r²SCAN+rVV10 gives the reaction Ge2H6(g) + Cl* → GeH3* + GeH3Cl(g) (exchange with a surface group; the two bonds swap partners) at a surface Ge atom next to Ge on Si(001)-(2×1)-Cl surface (2.36 nm² surface cell) (remark: not checked against measurements) a pre-reaction adsorption energy, negative when bound of -0.23 eV, an energy change on going from the separated reactants to the separated products of -0.31 eV and an E(adsorbed products) − E(separated reactants), before desorption of -0.22 eV.
CCSD(T)//ωB97X-D3(BJ) gives the gas-phase reaction e + RuH<sub>2</sub>Cl<sub>2</sub> → RuH<sub>2</sub>Cl⁺ + Cl + 2e with rearrangement of the fragment ion (remark: not checked against measurements; a ground state's spin is unsure) a thermodynamic threshold energy at 0 K of 11.97 eV.
B2GP-PLYP-D3(BJ)//ωB97X-D3(BJ) predicts that gaseous PtOCl⁺ (triplet, cation of: chlorooxoplatinum) (remark: the singlet is spin-contaminated, so the true gap is probably about twice this) has a singlet energy relative to the triplet (without ZPE) of 0.43 eV.
PBEsol gives wurtzite Al0.83Sc0.17N with Y on 4.17% of the cation sites (stress-free, one quasi-random Al38Sc8Y2N48 cell, uniform polarization reversal through the layered hexagonal structure) (remark: not checked against measurements) a transition-state energy for polarization switching, relative to the initial polar state of 122.1 meV per formula unit and an energy of the switched state referenced to the as-built state, dopants staying on the same sites of 0.8 meV per formula unit.